one-shot HSE06 on r2SCAN+rVV10 orbitals and geometries predicts that a free-standing Hf$_{0.5}$Zr$_{0.5}$O$_2$ slab (parent phase: tetragonal P42/nmc, orientation: (100), cation layers: 12) (indexed on a 3.6 × 3.6 × 5.2 Å cell, Hf and Zr in alternate planes, bare) (remark: not checked against measurements; it may have no barrier to the lower form; only metastable) has a surface energy (mean of both faces) of 1.40 J m-2 and a relative energy ΔE referenced to monoclinic P21/c bulk of 395.6 meV per cation.